First-principles data

r2SCAN predicts that the (010) surface of ZrCoSi (P21/m) (5.7 Å film) has a mean distance to the nearest neighbour of 2.402 Å, a distance between the film's outermost nuclei of 4.058 Å and a shortest distance between two atoms of 2.226 Å.
HSE06 gives ordered Ga0.4Al0.6As(010) (Cm) (4.0 Å film) a mean distance to the nearest neighbour of 2.391 Å, a distance between the film's outermost nuclei of 2.474 Å and a shortest distance between two atoms of 2.390 Å.